* chalcopyrite NaPN2 in I-42d: r2SCAN strongest infrared line 1029 cm-1, strongest infrared line's intensity 1967 km/mol, total infrared intensity 4920 km/mol, highest polar longitudinal frequency 1202 cm-1
* ZnInAlTe2Se2 in P1: r2SCAN+rVV10 rms displacement at 298 K (Se, a) 0.107 Å, rms displacement at 298 K (Se, b) 0.110 Å, rms displacement at 298 K (Se, c) 0.107 Å
* PbCu(SO4)(OH)2 in P21/m: r2SCAN+rVV10 rms displacement at 298 K (Pb, a) 0.132 Å, rms displacement at 298 K (Pb, b) 0.140 Å, rms displacement at 298 K (Pb, c) 0.104 Å, rms displacement at 298 K (Cu, a) 0.097 Å, rms displacement at 298 K (Cu, b) 0.084 Å, rms displacement at 298 K (Cu, c) 0.111 Å
* high-temperature La2WO6: r2SCAN rms displacement at 298 K (O, a) 0.099 Å, rms displacement at 298 K (O, b) 0.100 Å, rms displacement at 298 K (O, c) 0.103 Å